Computed values

* ZnSe (zinc selenide) [No. 216], (112) APB, with a lateral rigid-body shift off the ideal structure, averaged over both inequivalent boundaries: DFT-r2SCAN (remark: not checked against measurements; the two boundaries charge each other, so it depends on their spacing) planar fault energy 1882 mJ/m²
* BeO (beryllium oxide) [No. 186], I_1 stacking fault on (0001): PBEsol on r2SCAN geometries (remark: not checked against measurements) planar fault energy 33.6 mJ/m²
* InAs (indium arsenide) [No. 216], hexagonal stacking inclusion, four layers thick, on (111), for the two interfaces together: DFT-r2SCAN (remark: not checked against measurements) planar fault energy 59.7 mJ/m², unrelaxed fault energy 60.6 mJ/m²
* ZnS (zinc sulfide) [No. 186], (0001) extrinsic stacking fault: PBEsol on r2SCAN geometries (remark: not checked against measurements) planar fault energy -20.6 mJ/m²
* SiC [P63mc], single Shockley stacking fault (3,1) on (0001), 4H polytype, Zhdanov numbers counted towards the Si face, with 10×10²⁰ free holes per cm³: HSE06 on r2SCAN geometries (remark: not checked against measurements; the cell has little or no gap) planar fault energy 13.6 mJ/m²
* InN [P63mc], I1 stacking fault on (0001), under 3% tensile strain along the plane's normal, counting the work against that constant stress: PBEsol on r2SCAN geometries (remark: not checked against measurements) planar fault energy 24.1 mJ/m²
* Ag (silver) [No. 225], hexagonal stacking inclusion, four layers thick, on (111), for the two interfaces together: LDA on r2SCAN geometries (remark: not checked against measurements) planar fault energy 59.6 mJ/m²
* I2 stacking fault on (0001) in a random wurtzite Ga0.917Sc0.083N alloy, no solute redistribution: PBEsol on r2SCAN geometries (remark: the same calculation in r2SCAN missed its lab check) fault energy per unit area 80.1 mJ/m²
* GaAs (gallium arsenide) [No. 216], shifted (110) APB, after shear displacement parallel to the boundary plane, starting from the ideal structure: PBEsol on r2SCAN geometries (remark: not checked against measurements) planar fault energy 648 mJ/m²
* the I2 stacking fault on (0001) in a random hcp Ru0.917Al0.083 alloy, without segregation: RPBE on r2SCAN geometries (remark: the same calculation in r2SCAN missed its lab check) fault energy per unit area 392 mJ/m²
* Pt₃Ti [No. 221], superlattice intrinsic stacking fault on the (111) plane, R = 1/3[1̄1̄2]: RPBE on r2SCAN geometries (remark: the same calculation in r2SCAN missed its lab check) planar fault energy -49.9 mJ/m²
* ISF on (111) in a chemically disordered fcc Al₀.₈₃₃Ag₀.₁₆₇ alloy, no solute redistribution: RPBE on r2SCAN geometries (remark: the same calculation in r2SCAN missed its lab check) fault energy per unit area 150 mJ/m²
* C (carbon) [No. 227], coherent (111) twin boundary, electron concentration 2×10²⁰ cm⁻³: HSE06 on r2SCAN geometries (remark: not checked against measurements; the cell has little or no gap) planar fault energy 140 mJ/m²
* AlN (aluminum nitride) [No. 186], I_1 stacking fault on (0001), 3% out-of-plane tensile strain, with work against the resulting constant stress counted in the energy: HSE06 on r2SCAN geometries (remark: not checked against measurements) planar fault energy 80.8 mJ/m²
* I2 stacking fault on (0001) in a random wurtzite Ga0.75In0.25N alloy, no solute redistribution: DFT-r2SCAN (remark: this method missed its lab check) fault energy per unit area 59.4 mJ/m²
* TiN (titanium nitride) [No. 225], (111) coherent twin boundary with an anion twin plane: PBEsol on r2SCAN geometries (remark: not checked against measurements) planar fault energy 698 mJ/m²
* Nb (niobium) [No. 229], coherent (112) twin boundary, translated parallel to the fault from the ideal position, stretched 2% along both in-plane axes: DFT-r2SCAN (remark: not checked against measurements) planar fault energy 229 mJ/m²
* Sc [P63/mmc], extrinsic stacking fault on (0001): PBEsol on r2SCAN geometries (remark: not checked against measurements) planar fault energy 262 mJ/m²
* Ru (ruthenium) [No. 225], (111) extrinsic stacking fault: DFT-r2SCAN (remark: not checked against measurements) planar fault energy -430 mJ/m², unrelaxed fault energy -354 mJ/m²
* W (tungsten) [No. 229], coherent (112) twin boundary, 3% out-of-plane compression, with work against the resulting constant stress counted in the energy: LDA on r2SCAN geometries (remark: not checked against measurements) planar fault energy 879 mJ/m²
* InP (indium phosphide) [No. 216], (110) APB, translated parallel to the fault from the ideal position, stretched 2% along both in-plane axes: LDA on r2SCAN geometries (remark: not checked against measurements) planar fault energy 357 mJ/m²
* CdTe (cadmium telluride) [No. 216], coherent (111) twin boundary, rotational twin, under 2% in-plane biaxial compression: DFT-r2SCAN (remark: not checked against measurements) planar fault energy 3.4 mJ/m²
* CuZn [No. 221], (110) APB, R = 1/2[11̄1]: LDA on r2SCAN geometries (remark: the same calculation in r2SCAN missed its lab check) planar fault energy 101 mJ/m²
* BAs (boron arsenide) [No. 216], (110) APB, after shear displacement parallel to the boundary plane, starting from the ideal structure: LDA on r2SCAN geometries (remark: not checked against measurements) planar fault energy 301 mJ/m²
* V [Im-3m], coherent twin boundary on (112), after sliding sideways from the ideal structure: LDA on r2SCAN geometries (remark: not checked against measurements) planar fault energy 263 mJ/m²
* Al3Sc [Pm-3m], antiphase boundary on (001), with a shift of 1/2[110]: PBEsol on r2SCAN geometries (remark: the same calculation in r2SCAN missed its lab check) planar fault energy 338 mJ/m²
* AlAs (aluminum arsenide) [No. 216], (111) ISF, 3% out-of-plane compression, with work against the resulting constant stress counted in the energy: HSE06 on r2SCAN geometries (remark: not checked against measurements) planar fault energy 34.6 mJ/m²
* Ti (titanium) [No. 194], I_1 stacking fault on (0001), 3% out-of-plane compression, with work against the resulting constant stress counted in the energy: DFT-r2SCAN (remark: not checked against measurements) planar fault energy 217 mJ/m²
* CdSe [P63mc], prismatic stacking fault on (11-20), with a shift of 1/2[1-101]: HSE06 on r2SCAN geometries (remark: not checked against measurements) planar fault energy 212 mJ/m²
* ZnO (zinc oxide) [No. 186], I3 (T2) fault on the (0001) plane: DFT-r2SCAN (remark: not checked against measurements) planar fault energy 68.1 mJ/m², unrelaxed fault energy 68.7 mJ/m²
* BN (boron nitride) [No. 186], I3 (T2) fault on the (0001) plane: DFT-r2SCAN (remark: not checked against measurements) planar fault energy -253 mJ/m², unrelaxed fault energy -238 mJ/m²
* CdS (cadmium sulfide) [No. 186], I_1 stacking fault on (0001), 3% out-of-plane compression, with work against the resulting constant stress counted in the energy: DFT-r2SCAN (remark: not checked against measurements) planar fault energy 7.6 mJ/m²